First-principles data

L10 MnIr (P4/mmm) (under biaxial strain of +2.4% in the (110) plane) was studied in DFT (PBE), where its magnetic moment per atom equals 0.0 Bohr magnetons per atom. Within DFT (PBEsol), FeLi2P2S6 (P312) is found to have a magnetic moment per atom of 0.4 Bohr magnetons per atom. Within PBE+U, Ta3GdO9 (P2_1/m) is found to have a magnetic moment per atom of 0.5 Bohr magnetons per atom. ZnFe9Mg2O16 (C222) was studied in DFT (r2SCAN), where its magnetic moment per atom equals 0.1 Bohr magnetons per atom.